crystal	symmetry	theory	result
As₂CsInZn	C2/m	HSE06+D3	computed Eg^dir 1.02 eV; crystallographic density Dx 5.75 g/cm^3; ΔE vs. competing phases -28 meV per atom
ordered GeTe₀.₇₅Se₀.₂₅	R3m	DFT-HSE06	computed Eg^dir 0.97 eV